Computed values

Calculations on Cd4HgS4Te (space group Imm2) (+2% biaxial strain in the (001) plane) with Stillinger-Weber (force field) (remark: without LO-TO splitting) yield a highest Γ-point phonon frequency of 372 cm⁻¹.
Calculations on β-Mg2Si (+3% equibiaxial strain in (110), other strain components zero) with WC yield a strain energy of 15.43 meV/atom and a half-trace of the in-plane stress tensor (compression negative) of 3.699 GPa.
With HSE12s, we obtain for BiCsNa2 (space group Pmmn, no. 59) (under uniaxial strain of -1.5% in the [010] direction) a calculated band gap Eg of 0.40 eV.
With WC, we obtain for MgSe3Zn2 (space group I-4m2, no. 119) (-3% equibiaxial strain in (001), other strain components zero) a calculated band gap Eg of 1.73 eV.
Calculations on Au3Ni2Ti3 (space group P-62m, no. 189) with r²SCAN+rVV10 yield a ΔHf of -0.46 eV atom⁻¹.
With PET-MAD-S 1.6 (machine-learned potential), we obtain for Cs2RbK3TeS2Se3 (space group P1) a modulus of rigidity (Hill average) of 7.79 GPa, a VRH Young's modulus of 19.91 GPa, a largest normal-mode wavenumber at the simulation cell's Brillouin-zone center of 373.9 cm⁻¹, a ΔH_mix relative to Rb3K3TeS2Se3 (R3) and Cs3K3TeS2Se3 (R3) of 2.110 meV/atom, a Poisson's ratio (Hill) of 0.278 and a longitudinal sound velocity vl (polycrystalline) of 2.822 km s⁻¹.
With DFT-HSE06, we obtain for Co3NbS4 (space group P-43m, no. 215) (remark: not the ground state) a magnetization M of 0.75 Bohr magnetons per atom.
With DFT-PBEsol, we obtain for Br2Cl4Cs2Th (space group C2/m, no. 12) a ΔHf of -2.14 eV atom⁻¹.
Calculations on Ag3LiSe4Zr (space group P-43m, no. 215) with LDA+U yield a hole effective mass mh* harmonically averaged over directions of 0.535 m0, a modulus of rigidity (Hill average) of 16.43 GPa, a VRH Young's modulus of 43.44 GPa, a stiffness matrix element C11 of 72.38 GPa and a stiffness matrix element C12 of 24.90 GPa.
With r²SCAN+D3(BJ), we obtain for ZrVAs2 (space group P63mc) (remark: not the ground state) a magnetization M of 0.55 Bohr magnetons per atom.
Calculations on AuPtY2 (space group Fm-3m, no. 225) with DFT-r2SCAN yield a stiffness matrix element C44 of 33.74 GPa, a Poisson's ratio (Hill) of 0.355, a longitudinal sound velocity vl (polycrystalline) of 3.786 km s⁻¹, a shear sound speed (polycrystalline) of 1.795 km s⁻¹ and a Debye temperature from elastic constants of 214.4 K.
Calculations on GaAlP2 (space group P-4m2) (+2.25% shear strain between [100] and [001]) with DFT-r2SCAN yield a mean nearest-neighbor separation of 2.354 Å, a min. Ga–1NN distance of 2.356 Å and a maximum first-shell bond length around gallium of 2.378 Å.
Calculations on AlMg5Pd (space group P4/mmm, no. 123) (keeping the Mg5PdIn lattice) with r²SCAN+SOC yield a density of states N(E) averaged over approximately EF ± 0.2 eV of 0.325 states/eV per atom.
Calculations on AsGa (space group P4_2/mnm, no. 136) with DFT-HSE06 (remark: doubtful: it includes the strain energy of another functional's geometry) yield a ΔHf of -0.39 eV atom⁻¹. As measured, AsGa (zincblende, F-43m) has a formation enthalpy of -74.1 kJ/mol (298.15 K).
With rVV10, we obtain for HfSn2Se4Te2 (space group C2/m) a volume per atom of 30.0 Å3/atom.
With PET-OMat-S (machine-learned potential), we obtain for CdSnSr (space group P6_3mc, no. 186) a ΔHf of -0.55 eV atom⁻¹.
Calculations on Mg2Pb2S5Sn (space group R3m, no. 160) (under uniaxial strain of -2.4% in the [0001] direction) with DFT-r2SCAN (remark: without LO-TO splitting) yield a highest Γ-point phonon frequency of 323 cm⁻¹.
Calculations on Ca2O7Ta2 (space group Fd-3m, no. 227) with DFT-r2SCAN yield a minimum optical phonon frequency ω_min at the Γ point (imaginary modes negative) of 52.66 cm⁻¹, a one-third of the trace of the high-frequency dielectric tensor of 4.481, a n_avg (long-wavelength limit, mean over directions) of 2.117 and a signed birefringence (nε − nω) of 0.000.
With SevenNet-0+D3(BJ) (machine-learned potential), we obtain for F2N2O6Zr (space group P-3m1, no. 164) a ΔHf of -1.07 eV atom⁻¹.
With MACE-MPA-0+D3(BJ) (machine-learned potential), we obtain for ordered ScSi0.5Ge0.5Se3 (space group R3, no. 146) (-4.5% equibiaxial strain in (0001), other strain components zero) (remark: without LO-TO splitting) a highest Γ-point phonon frequency of 448 cm⁻¹.
Calculations on HfS (space group I4_1md, no. 109) (-1% (001) biaxial strain) with DFT-r2SCAN yield a strain energy of 3.547 meV/atom and a half-trace of the in-plane stress tensor (compression negative) of -3.379 GPa.
With rVV10, we obtain for HfSn3S3Se5 (space group P3m1) a hole effective mass mh* harmonically averaged over directions of 0.679 m0, a modulus of rigidity (Hill average) of 19.02 GPa, a VRH Young's modulus of 48.37 GPa, a stiffness matrix element C11 of 105.6 GPa and a stiffness matrix element C12 of 28.59 GPa.
With PET-OMAD-S (machine-learned potential), we obtain for Ba3O9SnZr2 (space group P-3m1, no. 164) a minimum optical phonon frequency ω_min at the Γ point (imaginary modes negative) of 86.06 cm⁻¹, a directionally averaged lattice thermal conductivity κL at room temperature of 4.657 W/m·K, a phonon thermal conductivity perpendicular to the c-axis at room temperature of 4.682 W/m·K, a lattice thermal conductivity κL along c at room temperature of 4.608 W/m·K and an isotopically pure lattice thermal conductivity κ_pure at room temperature, averaged over x, y and z of 4.679 W/m·K.
Calculations on Al2Ga3N4P (space group Cm, no. 8) with SevenNet-l3i5 (machine-learned potential) yield a volume per atom of 12.6 Å3/atom.